DFT results

| Crystal | System | Method | Remark | Relaxation volume (charge +1, Fermi level at the valence band top) [Å³] | Relaxation volume (charge +1, Fermi level at the conduction band bottom) [Å³] |
|---|---|---|---|---|---|
| β-silicon nitride | B–P complex (B_Si–P_Si), most stable configuration of each charge state | DD-r2SCAN | not checked against measurements | -9.4 | -7.1 |